Simulation summary

According to r2SCAN+rVV10, wurtzite AlN with Mg on 8.33% of the cation sites and O on 8.33% of the anion sites (stress-free, one quasi-random Al44Mg4N44O4 cell) has an ε11^S (static, ⊥ c) of 7.64 and a static k value along c at fixed strain of 9.24. At the r2SCAN+rVV10 level, wurtzite-structure GaN containing 16.7 at.% calcium and 8.33 at.% niobium relative to total cations (zero stress, one Ga36Ca8Nb4N48 special quasirandom structure (SQS)) (remark: not checked against measurements) shows an ε11^S (static, ⊥ c) of 11.37 and a static k value along c at fixed strain of 12.83. According to DFT-PBEsol, wz-AlN with a cation-site Sc concentration of 12.5% (zero stress, one Al42Sc6N48 special quasirandom structure (SQS)) has an ε11^S (static, ⊥ c) of 8.92 and a static k value along c at fixed strain of 11.10. According to r2SCAN+rVV10, wurtzite GaN ((0001) film at 0% biaxial strain) (remark: not checked against measurements) has an ε11^S (static, ⊥ c) of 9.54 and a static k value along c at fixed strain of 10.54.